DFT results

monoclinic ordered Ga0.75Al0.25Sb0.75As0.25 (space group Pm); r2SCANh (remark: doubtful: it includes the strain energy of another functional's geometry); energy relative to the composition-weighted average of Ga3AlSb4 and Ga3AlAs4 in their Amm2 forms: 30.18 meV per atom